Calculated properties

According to r²SCAN+rVV10, a random alloy of Ge0.896Sn0.104Se (Pnma) has a volume of 24.1 Å³/atom.